DFT results

Mg2Ga2S2Se3 (space group P-3m1), sheet, 1 layer / HSE06+D3 / E_vac − E_VBM: 5.4 eV
Ba3Lu2O6 (space group I4/mmm), (101) surface, 8.4 Å film / EV93 / E_vac − E_VBM: 3.7 eV
Pb3SnO6 (space group R-3), (11-20) surface, 8.9 Å film / PBEsol / E_vac − E_VBM: 5.4 eV
Ca4PbTe5 (space group I4/mmm), (100) surface, 9.0 Å film / HSE06 / E_vac − E_VBM: 5.0 eV
Tl5F3Br2(0 1 0) surface (space group C2/m), 4.3 Å thick film / r²SCAN / E_vac − E_VBM: 5.6 eV
Pb4Se3Te (space group P4/mmm), (110) surface, 9.3 Å film / PBEsol / E_vac − E_VBM: 4.4 eV
beryllium mercury telluride BeHg2Te3 (space group Cmc2_1), (1 0 0) slab, 6.5 Å thick film / HSE06 / E_vac − E_VBM: 5.6 eV
ordered AlAs0.5Sb0.5(11-20) surface (space group P3m1), 4.2 Å thick film / HSE12 / E_vac − E_VBM: 6.0 eV
copper hafnium sulfide Cu2HfS3 (space group C2/m), (1 1 0) slab, 7.2 Å thick film / HSE06 / E_vac − E_VBM: 6.1 eV
magnesium hafnium arsenide MgHfAs2 (space group R-3m), (10-10) slab, 5.5 Å thick film / HSE06 (remark: doubtful: the k-mesh, or the interpolation on it, may be too coarse) / E_vac − E_VBM: 4.3 eV
MnAs2F12, neutral missing fluorine atom (site 2 of 6) in a sheet, periodic cell with 45 atoms / HSE06 (remark: doubtful) / E_vac − E_VBM: 8.7 eV
Ga2BN3(1 0 0) surface (space group Imm2), 5.9 Å thick film / HSE12s / E_vac − E_VBM: 6.2 eV
lanthanum tungsten nitride La2WN4 (space group Fddd), (0 0 1) slab, 9.8 Å thick film / r²SCAN / E_vac − E_VBM: 5.1 eV
Pb3SnS4 (space group C2/m), (010) surface, 4.1 Å film / r²SCAN / E_vac − E_VBM: 4.9 eV
potassium lutetium oxide KLuO2 (space group P6_3/mmc), (11-20) slab, 8.4 Å thick film / optPBE-vdW / E_vac − E_VBM: 3.2 eV
CuIn2Se3Cl (space group Cm), (010) surface, 4.1 Å film / HSE06 / E_vac − E_VBM: 6.1 eV
ordered In0.4Al0.6P0.6Sb0.4(11-20) surface (space group R3m), 6.2 Å thick film / PBEsol / E_vac − E_VBM: 5.1 eV
rubidium copper gold chloride Rb2CuAuCl6 (space group I4/mmm), (1 0 0) slab, 10.5 Å thick film / HSE06 / E_vac − E_VBM: 6.6 eV
Li2S (space group Pnma), (010) surface, 7.5 Å film / rVV10 / E_vac − E_VBM: 4.9 eV
magnesium cadmium sulfide MgCd2S3, (10-10)-oriented slab, ≈10-Å-thick layer, film plane {211} in the underlying cubic frame, outermost Cd exchanged for Zn / LDA / E_vac − E_VBM: 5.9 eV
zirconium germanate (ZrGeO4) (space group I4_1/amd), (1 1 0) slab, 11.9 Å thick film / PBEsol / E_vac − E_VBM: 7.8 eV
scheelite cerium niobate(0 0 1) surface, 11.2 Å thick film / r²SCAN / E_vac − E_VBM: 3.6 eV
yttrium molybdenum oxide YMoO3 (space group Pnma), (1 0 0) slab, 5.9 Å thick film / r²SCAN (remark: not the ground state; doubtful: the cell's symmetry or starting geometry may have kept it from a lower structure) / E_vac − E_VBM: 4.0 eV
RbSbTe2(11-20) surface (space group R3m), 8.9 Å thick film / r²SCAN / E_vac − E_VBM: 4.2 eV
Ti2Sn3S4Se6 (space group Cm), sheet, 2 layers / rVV10 (remark: doubtful) / E_vac − E_VBM: 6.0 eV
Na2TlPO4 (space group I-42m), (100) surface, 8.4 Å film / PBEsol / E_vac − E_VBM: 5.7 eV
RhSbS3, free-standing 2D crystal / HISS / E_vac − E_VBM: 5.9 eV
sodium magnesium aluminum sulfide NaMg2AlS4 (space group I-42m), (1 0 0) slab, 12.0 Å thick film / r2SCAN+rVV10 / E_vac − E_VBM: 6.4 eV
SnPtO4, sheet / r2SCAN+D3(BJ)-ATM / E_vac − E_VBM: 7.7 eV
osmium thallium oxide OsTlO3 (space group R-3), (11-20) slab, 8.2 Å thick film / r²SCAN / E_vac − E_VBM: 4.5 eV
rubidium lithium fluoride RbLi2F3 (space group I4/mmm), (1 0 0) slab, 3.9 Å thick film / r²SCAN / E_vac − E_VBM: 7.2 eV
Fr5HF4(1 0 0) surface (space group I4/m), 9.7 Å thick film / HSE12+SOC / E_vac − E_VBM: 3.7 eV